Calculated properties

beta-gallium sesquioxide (space group C2/m), complex of a nitrogen atom occupying an oxygen lattice site and a lithium atom occupying a gallium lattice site (N$_{O}$–Li$_{Ga}$), charge +2, spin 1/2, on the Ga site with 4 O at a mean 1.84 Å and the O site with 3 Ga at a mean 1.87 Å, about C1 symmetry, nucleus: Li with 4 O at 1.73 to 2.12 Å, 1 N at 2.15 Å and 1 Ga at 2.42 Å, part of the defect, 2.15 Å from the atom with the most spin
functional: HSE06
A(⁷Li) principal value (smallest in magnitude): -1.66 MHz
intermediate-magnitude principal value of the ⁷Li hyperfine tensor: -7.21 MHz
largest-magnitude principal value of the ⁷Li hyperfine tensor: -9.85 MHz

MgO (magnesium monoxide), complex of a sodium atom occupying a magnesium lattice site and a lithium atom occupying a magnesium lattice site (Na$_{Mg}$–Li$_{Mg}$), charge 0, spin 1, about C2v symmetry, nucleus: Li with 4 O at 1.96 to 2.11 Å, part of the defect, 2.4 Å from the atom with the most spin
functional: HSE06
remark: HSE06, which gave the structure, may spread the hole too far
A(⁷Li) principal value (smallest in magnitude): -2.90 MHz
intermediate-magnitude principal value of the ⁷Li hyperfine tensor: -3.81 MHz
largest-magnitude principal value of the ⁷Li hyperfine tensor: -5.50 MHz

AlN (aluminium nitride), complex of a lithium atom occupying an aluminum lattice site and a carbon atom occupying a nitrogen lattice site (Li$_{Al}$–C$_{N}$), charge -2, spin 1/2, about C3v symmetry, nucleus: Li with 3 N at 1.99 to 2.00 Å and 1 C at 2.21 Å, part of the defect, 2.21 Å from the atom with the most spin
functional: HSE06
A(⁷Li) principal value (smallest in magnitude): 9.65 MHz
intermediate-magnitude principal value of the ⁷Li hyperfine tensor: 9.65 MHz
largest-magnitude principal value of the ⁷Li hyperfine tensor: 22.5 MHz

low quartz (silicon(IV) oxide), complex of a lithium interstitial defect and a magnesium atom occupying a silicon lattice site (Li$_{i}$–Mg$_{Si}$), charge 0, spin 1/2, about C1 symmetry, nucleus: Li with 4 O at 1.87 to 2.07 Å and 1 Mg at 2.60 Å, part of the defect, 4.0 Å from the atom with the most spin
functional: HSE06
A(⁷Li) principal value (smallest in magnitude): -0.50 MHz
intermediate-magnitude principal value of the ⁷Li hyperfine tensor: 0.63 MHz
largest-magnitude principal value of the ⁷Li hyperfine tensor: -0.67 MHz

GaN (gallium mononitride), complex of a manganese atom occupying a gallium lattice site and a lithium atom occupying a gallium lattice site (Mn$_{Ga}$–Li$_{Ga}$), charge 0, spin 1, about Cs symmetry, nucleus: Li with 4 N at 1.98 to 2.27 Å, part of the defect, 3.24 Å from the atom with the most spin
functional: HSE06
A(⁷Li) principal value (smallest in magnitude): -0.01 MHz
intermediate-magnitude principal value of the ⁷Li hyperfine tensor: -0.14 MHz
largest-magnitude principal value of the ⁷Li hyperfine tensor: 2.62 MHz